First-principles data

Calculations on Ti7Ru [I4/mmm, No. 139] with PBEsol yield a bulk modulus of 133 GPa.

Calculations on Rb3CrTe4 [I-43m, No. 217] (-1.5% biaxial strain in the (001) plane) with r²SCAN yield a density of states within about 0.2 eV of the Fermi level of 0.628 states/eV per atom, a spin polarisation near the Fermi level of 98.18 %, a largest spin moment on one atom of 2.390 μB, an energy relative to the unstrained cell of 1.502 meV/atom and a mean in-plane stress, positive in tension of -0.409 GPa.

With PBEsol, we obtain for La5P4S [Immm, No. 71] a density of states within about 0.2 eV of the Fermi level of 0.234 states/eV per atom, a shear modulus (Hill average) of 47.01 GPa, a Young's modulus (Hill average) of 118.1 GPa, a Poisson's ratio (Hill average) of 0.256, a longitudinal speed of sound in a polycrystal of 5.168 km/s and a transverse speed of sound in a polycrystal of 2.958 km/s.

Calculations on ZrCuSn [Pnma] with TM yield a volume of 18.3 Å³/atom.

With RS-DDH, we obtain for TlGaF6 [R-3, No. 148] a computed smallest direct gap of 6.772 eV.

With MACE-MPA-0 (machine-learned potential), we obtain for Nb5Ir4Pd [P4/mmm, No. 123] a volume of 16.3 Å³/atom.

With PBEsol, we obtain for scheelite SrWO4 [I41/a] (-3% uniaxial strain along [110]) (remark: doubtful) a mean electron effective mass of 3.15 m_e.

With PET-OMat-S (machine-learned potential), we obtain for Lu2S2Te [P-3m1, No. 164] an elastic constant C44 of 36.57 GPa, a Poisson's ratio (Hill average) of 0.352, a longitudinal speed of sound in a polycrystal of 3.673 km/s, a transverse speed of sound in a polycrystal of 1.755 km/s and an elastic Debye temperature of 200.2 K.